First-principles data

With HSE06, we obtain for CSi [Ama2] a density of states N(E) averaged over approximately EF ± 0.4 eV of 0.134 states/eV per atom. Calculations on CuHfIr [Cmcm] (-0.75% biaxial strain in the (010) plane) with SCAN+rVV10 yield a calculated band gap of 0.00 eV. Calculations on Pb4SeS2Te [C2/m] with vdW-DF3-opt2 yield a calculated band gap of 0.49 eV. With r2SCAN, we obtain for TaCo2B2 [I4/mmm] a density of states N(E) averaged over approximately EF ± 0.2 eV of 0.496 states/eV per atom. Calculations on AsNbP2Ta2 [Amm2] (-3% uniaxial strain along [001], other dimensions held) with r2SCAN (remark: without LO-TO splitting) yield a top zone-centre optical mode of 390 cm-1. Calculations on Ag4Cu [I4/mmm] with HSE12 yield a volume of 16.6 A^3/atom. Calculations on Hf3PtSe6Te2 [P2/m] with HSE06+D3(BJ) yield a heat of formation of -1.15 eV per atom. With r2SCAN, we obtain for AsCsGaH [P3m1] (on the lattice of CsGaPH) a lowest optical phonon frequency at Γ (imaginary shown as negative) of 68.81 cm-1, an average ε∞ of 6.783 and a long-wavelength index of refraction (isotropic average) of 2.604. With PBEsol+DMFT, we obtain for PdPtSr2 [R3m] a largest local d moment surviving at long times in the paramagnet of 0.032 Bohr magnetons, a largest instantaneous d-shell magnetic moment of 0.530 Bohr magnetons and a quasiparticle mass enhancement factor m*/mb of 1.009. With PET-OMAD-S+D3(BJ) (machine-learned potential), we obtain for PtS6SnZr [P3m1] (+0.75% shear strain between [1-100] and [0001]) (remark: doubtful: it relaxed to a cell whose proportions differ from the given one's by over 8%) an elastic strain energy of 0.077 meV atom⁻¹ and a shear component of the stress tensor of 0.174 GPa. With rSCAN, we obtain for Hf2MoRu [P4/mmm] a volume of 17.4 A^3/atom. Calculations on B4P3Sb [P3m1] with LDA yield a lowest optical phonon frequency at Γ (imaginary shown as negative) of 109.4 cm-1.